DFT results

| formula | symmetry | case | functional | remark | calculated energy gap [eV] | observed |
|---|---|---|---|---|---|---|
| triclinic Sr4As2ClBr | P-1, no. 2 | pressurized to 3 GPa | HSE | - | 1.03 | - |
| tetragonal Cu4La4O4SSe3 | P4mm, no. 99 | +1.6% [110] uniaxial strain, lateral dimensions fixed | evGW0@PBEsol | - | 2.70 | - |
| tetragonal Fe3Nb2 | I4/mmm, no. 139 | - | r²SCAN | - | 0.00 | - |
| trigonal Pd2CeCaAs2 | P-3m1, no. 164 | - | r²SCAN | - | 0.00 | - |
| TaCoGe2 | P4/nmm | - | LDA | - | 0.00 | - |
| monoclinic AgLi2AsSeS3 | Cm, no. 8 | biaxially strained by +2.4% in the (100) plane | HSE12 | - | 2.80 | - |
| Ta2GaC MAX phase | P63/mmc | at 4 GPa | rSCAN | - | 0.00 | - |
| monoclinic Ta2Mg2O7 | C2/m, no. 12 | - | M05-2X | - | 8.95 | - |
| monoclinic Ni5Au | C2/m, no. 12 | pressurized to 16 GPa | PBEsol+DMFT | - | 0.00 | - |
| Cs3NbO4 | Imm2 | -0.75% biaxial strain in the (001) plane | vdW-DF3-opt2 | - | 3.23 | - |
| orthorhombic Al5Co3 | Cmmm, no. 65 | - | PBEsol+DMFT | - | 0.00 | - |
| tetragonal ordered Mg0.5Zn0.5S | P-4m2, no. 115 | - | GW (G₀W₀@HSE06) | - | 4.64 | - |
| rhombohedral AlRu4Nb3 | R-3m, no. 166 | at the lattice parameters of Nb3Ru4In | HSE | - | 0.00 | - |
| B7As3Sb4 | R3 | - | HSEsol | doubtful: the k-points may have missed a band edge, or a crossing of bands | 1.54 | - |
| tetragonal Ru2ZrN | P4/nmm, no. 129 | - | LDA | - | 0.00 | - |
| cubic SnBaF6 | Fm-3m, no. 225 | - | B3LYP | - | 8.28 | - |
| monoclinic In4Li3RbH4 | Pm, no. 6 | - | GGA-PBEsol | - | 0.18 | - |
| monoclinic Ni3HfSi4 | Pm, no. 6 | biaxially strained by -1.5% in the (010) plane | r²SCAN-L | - | 0.00 | - |
| tetragonal AgLa2LiO2Se2 | P-4m2, no. 115 | - | HSE | - | 3.01 | - |
| monoclinic Y6As2SbBi3 | C2/m, no. 12 | pressurized to 3 GPa | GGA-PBEsol | - | 0.00 | - |
| RbHg4P3 | R-3m | - | HSE | - | 0.00 | - |
| Zr2Te | P63/mmc | - | r²SCAN+SOC | - | 0.00 | - |
| Ge3Bi2Te6 | R-3m | - | rev-vdW-DF2 | - | 0.52 | band gap 0.24 eV (0 K) |
| tetragonal Ag2F3 | P4/mmm, no. 123 | - | HSE | doubtful: the run may have ended in a false, metastable or unconverged electronic or spin state | 0.00 | - |
| tetragonal Pd6SbTe2 | I4mm, no. 107 | - | r²SCAN | - | 0.00 | - |
| bcc Ar | Im-3m, no. 229 | - | HSE06+D3 | - | 10.18 | Ar (solid): band gap 14.2 eV (ionization to conduction band bottom) |
| triclinic PtPdSe2O6 | P-1, no. 2 | - | PBEsol+DMFT | - | 0.81 | - |
| monoclinic C4H10N12O8 | C2/c, no. 15 | pressurized to 3 GPa | GW (G₀W₀@r²SCAN) | - | 5.70 | - |
| monoclinic Ta2Sn2O7 | C2/m, no. 12 | - | GGA-PBEsol | - | 1.61 | - |
| InGa4N2As3 | R3m | -1.2% uniaxial strain along [11-20] | HSE | - | 0.00 | - |
| wurtzite CdS | P63mc | started as wurtzite | r²SCAN0 | - | 3.20 | band gap 2.5 eV (298 K) |
| monoclinic Al4CuPtCaSr | C2, no. 5 | C2 configuration | HSE | - | 0.00 | - |